Simulation summary

Al<sub>2</sub>ScLaO<sub>6</sub> (P4/mmm, tetragonal) by DFT (LDA) => direction-averaged hole mass m<sub>h</sub> (harmonic mean) 0.743 m_0
NiSbO<sub>2</sub> (C222<sub>1</sub>, orthorhombic), spins ferromagnetic by DFT-r2SCAN => formation enthalpy -1.02 eV atom⁻¹
Co<sub>2</sub>SrO<sub>3</sub> (Cmmm, orthorhombic) by DFT-PBEsol => near-Fermi-level density of states (DOS, window half-width ≈ 0.2 eV) 0.885 states/eV per atom, spin polarization P close to the Fermi level -71.74 %
IrBaGeO<sub>6</sub> (P312, trigonal) by DFT (LDA) => near-Fermi-level density of states (DOS, window half-width ≈ 0.2 eV) 0.889 states/eV per atom, largest local magnetic moment (spin contribution) 0.002 μ_B